Computed values

* Ag2InBS4 (I-4): rMS-RPBEl atomic volume 20.6 Å³/atom
* In2 S2 Se1 (I4_1md, No. 109): r²SCAN+D3(BJ) average ε∞ 4.774, direction-averaged n(0) 2.185, linear birefringence (e-ray index minus o-ray index) -0.056